Simulation summary

amorphous SiO2 with 4.1 OH/nm², reaction [C2H3O2]* + MoO2Cl2 → Cl* + [C2H3O2]MoO2Cl at a full inhibitor layer of acetic acid (bound by AcOH + OH* → C2H3O2* + H2O; 3.4 per nm²), 1.45 nm² supercell / ωB97M-V//r2SCAN+rVV10 (remark: not checked against measurements; one patch of a glass that a learned potential made; the by-product is still bonded; the slab has a lower form) / reaction energy ΔE_r from isolated reactants to the intermediate before by-product release: 0.20 eV
bare TiN(100) surface, tricarbonyl(trimethylenemethane)ruthenium adsorbed on a full inhibitor layer of hexanethiol (bound by HexSH → C6H13S* + ½ H2; 5.6 per nm²), less one molecule per cell,, 1.78 nm² supercell / transition-state theory on r2SCAN+rVV10 (remark: not checked against measurements; its electronic state is in doubt; with estimated vibrations) / log10 of the rate coefficient for molecular desorption in s⁻¹ at 150 °C: 12.2
gaseous MgH(NEtMe), name: (ethylmethylamido)hydridomagnesium / PBE0-D3(BJ)//ωB97X-D3(BJ) (remark: not checked against measurements) / IP_vert: 7.30 eV / adiabatic ionization potential: 7.04 eV / EA (adiabatic): 0.30 eV / vertical detachment energy of the anion: 0.96 eV
bare NiAl(110), Si atom (bonded to 2 Cl, and to 2 Ni of the surface) of intact adsorbed SiCl2, coverage 1.08 per nm² / RPBE ΔSCF on r2SCAN+rVV10 geometries (remark: its lab check passed, but had no case like this) / BE(Si 2p3/2) relative to the Fermi edge with single-line experimental calibration: 100.50 eV
Si3H8 adsorbate on the silicon-terminated (112) face of tetragonal-phase WSi2 / RPBE//rev-vdW-DF2 (remark: the same calculation in rev-vdW-DF2 missed its lab check) / surface binding energy of the adsorbate, E_b (negative if bound): 0.28 eV / ΔE_f [SiH4(g)/H2(g) reference]: 0.48 eV
NiPPd in P-62m, geometry optimized at the r²SCAN level / DFT (PBEsol) / G/A (ballistic) across (0001): 0.656 ×10¹⁵ S/m² / G/A (ballistic) across (10-10): 0.607 ×10¹⁵ S/m² / G/A (ballistic) across (11-20): 0.626 ×10¹⁵ S/m² / G/A (ballistic) across (10-11): 0.624 ×10¹⁵ S/m²
V2AlC (vanadium aluminum carbide) in P63/mmc, Co substituting for vanadium / optB86b-vdW on r2SCAN geometries / magnetic moment on the Co atom: 0.0 μ_B
*CH2CHCH2 → *CH2CHCH + *H over Ir(211) / RPBE//rev-vdW-DF2 (remark: not checked against measurements) / reaction energy relative to isolated adsorbed species, without coadsorbate interactions: 0.06 eV
a-Si3N4 with 4.3 NH2/nm² and 4.3 NH/nm², reaction BuNH2 → C4H10N* + H* (by N-H scission, opening one of the surface's Si-N bonds; BuNH2 = butylamine), lateral cell area 1.16 nm², under 10 Pa of gas / transition-state theory on rev-vdW-DF2//r2SCAN+rVV10 (remark: this method missed its lab check on sticking probabilities; its edge-sharing tetrahedra may be unusually reactive; one patch of a glass that a learned potential made; the product can fall back, so it assumes a further step that takes 1 s; the slab has a lower form; with estimated vibrations) / log10 of the net turnover frequency in s⁻¹ at 150 °C, neglecting competing reactions: -10.6 / log10 of the net turnover frequency in s⁻¹ at 250 °C, neglecting competing reactions: -10.2 / log10 of the net turnover frequency in s⁻¹ at 350 °C, neglecting competing reactions: -10.9 / log10 of the net turnover frequency in s⁻¹ at 450 °C, neglecting competing reactions: -11.4
gaseous PdI, name: palladium monoiodide / ωB97M-V//ωB97X-D3(BJ) / Pd(4d) character of the attached electron's orbital at the anion's equilibrium geometry: 67 % / I(5p) character of the attached electron's orbital at the anion's equilibrium geometry: 21 % / Pd(5s) character of the attached electron's orbital at the anion's equilibrium geometry: 8 % / fraction of the relaxed anion's excess-electron orbital outside the occupied free-atom shells: 4 % / RMS radius of the excess-electron orbital in the relaxed anion: 1.6 Å
BCl* → B* + Cl* on Ni(111) / harmonic transition-state theory on optB88-vdW//rev-vdW-DF2 (remark: the same calculation in rev-vdW-DF2 missed its lab check on barriers) / base-10 logarithm of the forward reaction rate constant in s⁻¹ at 200 °C: -1.0 / base-10 logarithm of the forward reaction rate constant in s⁻¹ at 300 °C: 1.3 / base-10 logarithm of the forward reaction rate constant in s⁻¹ at 400 °C: 3.0 / lg(k_rev/s⁻¹) at 300 °C, site-normalised, unit coverages: 6.4
alpha-alumina in R-3c, Cu at an interstitial site, charge +3, spin 1, about S6 symmetry, nucleus: O with 4 Al at 1.84 to 2.01 Å, 4.6 Å from the atom with the most spin, mean of 6 alike / HSE06 hybrid DFT / oxygen-17 hyperfine interaction tensor eigenvalue closest to zero: -0.01 MHz / ¹⁷O principal hyperfine coupling constant (middle by magnitude): -0.02 MHz / oxygen-17 hyperfine interaction tensor eigenvalue farthest from zero: -1.97 MHz / core-polarisation term of the isotropic ¹⁷O HFCC: 0.45 MHz
Ta2N (ditantalum nitride) in P-31m, H at a vacancy trap on the N sublattice, energetically preferred N site, H adjacent to 6 Ta, includes forming the vacancy, H2 gas as the hydrogen source, removed atom going to pure nitrogen / r2SCAN+rVV10 on rescaled r2SCAN geometries (remark: not checked against measurements) / solution energy without ZPE correction: 3.07 eV / dissolution energy with r2SCAN zero-point correction: 3.08 eV
gas-phase TiCl2I fragmenting into TiClI and atomic chlorine / CCSD(T)//ωB97X-D3(BJ) (remark: not checked against measurements) / bond dissociation energy at 0 K: 4.50 eV
aqueous reaction HOOCCOOH + Zn(OH)(OGa(OH)2(H2O))(H2O)2 → Zn(OH)(OC(O)(C(O)(OH)))(H2O)2 + Ga(OH)3(H2O), undissociated species, c = 1 mol/L, pure H2O as implicit solvent only / ωB97M-V/SMD//B3LYP-D4 (remark: checked against only a few measurements) / Gibbs free energy of reaction at 25 °C: -6.5 kJ mol⁻¹ / electronic reaction energy: 8.4 kJ mol⁻¹
MoO2Br2 + Si2H6 → MoH(O)2Br + SiH3SiH2Br (gas-phase ligand exchange) / transition-state theory with Eckart tunneling on PW6B95-D3(BJ)//ωB97X-D3(BJ) (remark: not checked against measurements) / log₁₀ of the rate coefficient in cm³ molecule⁻¹ s⁻¹ at 100 °C in the high-pressure limit: -29.3 / log₁₀ of the rate coefficient in cm³ molecule⁻¹ s⁻¹ at 200 °C in the high-pressure limit: -26.1 / log₁₀ of the rate coefficient in cm³ molecule⁻¹ s⁻¹ at 300 °C in the high-pressure limit: -24.1 / log₁₀ of the rate coefficient in cm³ molecule⁻¹ s⁻¹ at 400 °C in the high-pressure limit: -22.6